Simulation summary

formula & symmetry & case & method & calculated band gap [eV] & experimental value \\
\hline
CsRbMg2Cl6 & P-6m2 & - & PBE+D3 & 4.99 & - \\
zincblende AlAs & - & +2% biaxial strain in the (111) plane & WC & 1.27 & unstrained AlAs (F-43m): band gap 2.16 eV (approximate) \\
KHgBr3 & R-3c & - & PBE+D4 & 0.26 & - \\
BaSnZr2O6 & P4/mmm & at 2 GPa & HSE06@PBE & 4.30 & - \\
TiMoSe4 & P-6m2 & +2% uniaxial strain along [0001], other dimensions held & LDA & 0.00 & - \\
NbTa2Si6 & C222 & - & r2SCAN+rVV10 & 0.00 & - \\
HfZr2TiO8 & C222 & -3% biaxial strain in the (001) plane & HSE06 & 4.46 & - \\
InBAlN3 & P2_1 & -3.6% uniaxial strain along [010], other dimensions held & PBE & 2.41 & - \\